Computed values

| formula | symmetry | system | method | remark | result |
|---|---|---|---|---|---|
| sinoite (disilicon dinitride oxide) | - | B-H pair (B_Si–H_i), charge state 0 | r2SCAN | - | Bader effective charge of an individual Si atom at a distance of 2.9 Å from the defect center 3.12 e; Bader effective charge of an individual Si atom at a distance of 3.1 Å from the defect center 3.13 e; mean Bader charge on 2 N atoms at 3.1 Å from the defect centre -2.31 e; Bader effective charge of an individual Si atom at a distance of 3.2 Å from the defect center 3.12 e; Bader effective charge of an individual Si atom at a distance of 3.4 Å from the defect center 3.12 e; Bader effective charge of an individual N atom at a distance of 3.5 Å from the defect center -2.31 e |
| SiFCH3* → CH3* + SiF* on Ni/Si-terminated NiSi(111) | - | - | rev-vdW-DF2 | not checked against measurements | ΔE of reaction with adsorbates at infinite separation -0.71 eV |
| F⁻-induced Ge-Ge bond breaking in Ge(GeH3)2(OH)-GeH3 (a germanium cluster model) in water | - | direct mechanism with no adduct intermediate, 3 additional explicit waters, etchant concentration 1 mol/L | B3LYP-D4/C-PCM | this method missed its lab check; ωB97M-V's barriers for Ge and SiGe are far above those from measured etch rates | rise in G at 25 °C evaluated between the same two points as the ωB97M-V barrier 133.0 kJ mol⁻¹ |
| gas-phase dissociative electron attachment e⁻ + SiF3(dmp) → SiF2(dmp) + F⁻ | - | dmp: 3-dimethylaminopropyl | ωB97M-V//ωB97X-D3(BJ) | not checked against measurements | thermochemical threshold at 0 K 3.58 eV |
| amorphous HfO2 film surface with an areal OH density of 6.7/nm² | - | reaction [C6H6N]* + Ru(tmm)(CO)3 → [C6H6N]Ru(tmm)(CO)2* + CO (Ru(tmm)(CO)3 = tricarbonyl(trimethylenemethane)ruthenium) at a full inhibitor layer of aniline (bound by aniline + OH* → C6H6N* + H2O; 4.2 per nm²), 1.19 nm² surface unit cell, gas-phase pressure of 10 Pa | transition-state theory on HSE06-D3(BJ)//r2SCAN+rVV10 | not checked against measurements; from a constrained structure, not a true saddle; one patch of a glass that a learned potential made; with estimated vibrations | decadic logarithm of the rate coefficient in s⁻¹ for reaction out of the adsorbed state at 250 °C -30.9 |
| anatase (titanium dioxide) | - | Ti-site Fe (Fe_Ti), charge 0, spin 2, about D2d symmetry, nucleus: O with 1 Fe at 1.83 Å and 2 Ti at 2.01 Å, 1.83 Å from the atom with the most spin, mean of 2 alike | DD-PBE0 on HSE06 geometries | - | ¹⁷O A_iso -4.47 MHz; ¹⁷O dipolar hyperfine coupling T (A∥ = a_iso + 2T) 4.86 MHz; ¹⁷O nuclear quadrupole coupling e²Qq/h -4.23 MHz; Voronoi spin population of the atom 0.036 electrons |
| parallel bilayer of ZrSe2 on GaSe in AbbA AbC stacking | - | stacking order: bottom → top, anions: uppercase, in-plane lattices: strained to match | optB86b-vdW | not checked against measurements | potential step (top vacuum minus bottom vacuum) -188.5 mV |
| cleavage of the HfHF–F bond in gas-phase HfHF2 | - | - | CCSD(T)//ωB97X-D3(BJ) | not checked against measurements | 0 K bond dissociation energy 6.96 eV |
| adsorbed H2Se on clean NiAl(110) | - | coverage 1.08 × 10¹⁴ cm⁻², molecular state | rev-vdW-DF2 | at best metastable, as a reacted form is lower in r2SCAN+rVV10 | closest bonding distance of adsorbate Se to surface Ni 2.44 Å |
| Al2O3 | R-3c | corundum-type structure, in compression along [2-1-10], other stresses relaxed | r2SCAN | - | interatomic distance of the most elongated Al-O neighbor pair at 0% strain in compression 1.967 Å; interatomic distance of the most elongated Al-O neighbor pair at 0.8% strain in compression 1.973 Å; interatomic distance of the most elongated Al-O neighbor pair at 2% strain in compression 1.982 Å; interatomic distance of the most elongated Al-O neighbor pair at 4% strain in compression 2.000 Å; interatomic distance of the most elongated Al-O neighbor pair at 6% strain in compression 2.021 Å; interatomic distance of the most elongated Al-O neighbor pair at 8% strain in compression 2.051 Å |
| low-density non-crystalline InGaZnO4 (mass density 5.24 g/cm³) | - | O atom (neighbours Ga at 1.87 Å (which has 4 O), In at 2.04 Å (5 O), In at 2.11 Å (4 O); 2.51 Å from the defect) at an O vacancy holding one H (charge -1; as H on metal; the missing O was bonded to 1 Ga and 2 Zn; nearest metals Zn at 1.3 Å, Zn at 1.6 Å, Ga at 1.7 Å, In at 3.1 Å and Zn at 3.5 Å) | HSE06 on r2SCAN geometries | such values missed their lab check; a learned potential made the glass; metals trap two of the electrons, and in HSE06 such forms are almost never as stable as charge +1 | ¹⁷O quadrupolar coupling constant C_Q 4.68 MHz; asymmetry parameter η of the electric field gradient tensor 0.78 |
| Cl on O's site in amorphous Ga-Zn oxide (Ga:Zn = 1:1) | - | charge -1, as a chloride ion, with two electrons trapped near it, with Cl bonded to Zn at 2.21 Å, Zn at 2.64 Å | r2SCAN | a learned potential made the glass; the ion has left its site, so it's more like an interstitial near a neutral vacancy | highest harmonic LVM wavenumber of the defect in a rigid host 288 cm-1; Bader partial charge on that chlorine -0.67 e |